Computed values

Compound & Case & Theory & Remark & Result \\
\hline
indium vacancy near the Al$_2$O$_3$/In$_{0.5}$Ga$_{0.5}$As(110) interface & interface 2 (lower In$_{0.5}$Ga$_{0.5}$As (110) vs Al$_2$O$_3$), 2.6 Å into In$_{0.5}$Ga$_{0.5}$As, site with 4 As bonds & TASK & one site in one model; the defect moves or rebonds away from this site; includes a wider rearrangement of the stack; not converged with the cell's size; an unsure charge correction; the same calculation in HSE06 missed its lab check & effective correlation energy U for defect charge q = 0 -2.56 eV \\
amorphous In-Ga oxide (In:Ga = 3:1) & In atom (bonded to 5 O; to 6 O without the defect; 2.45 Å from the defect) at an O vacancy holding two H (charge 0; as two H on metals; the missing O was bonded to 3 In and 1 Ga; nearest metals In at 2.1 Å, Ga at 2.2 Å, In at 2.3 Å, In at 2.4 Å and In at 3.3 Å) & LAK on r²SCAN geometries & such values missed their lab check, which had only other elements; a learned potential made the glass & ¹¹⁵In quadrupolar coupling constant C_Q -237 MHz \\